formula & case & functional & remark & segregation energy from the fifth atomic layer to the top atomic layer (a covered site) (negative if favourable) [eV] & segregation energy from the fifth atomic layer to the top atomic layer (a threefold site) (negative if favourable) [eV] & segregation energy from the fifth atomic layer to the third atomic layer (negative if favourable) [eV] \\
\hline
H-passivated AlN(000-1) & neutral P atom on N's site, θ(H) = 3/4, in-plane cell area 1.00 nm² & r²SCAN+rVV10 & this method missed its lab check; includes a rearrangement of the surface & -1.07 & -2.37 & -0.12 \\
H-passivated GaN(000-1) & neutral Sb atom on N's site, θ(H) = 3/4, in-plane cell area 1.05 nm² & rev-vdW-DF2//r²SCAN+rVV10 & r2SCAN+rVV10 missed its lab check; includes a rearrangement of the surface & -2.67 & -4.57 & -0.72 \\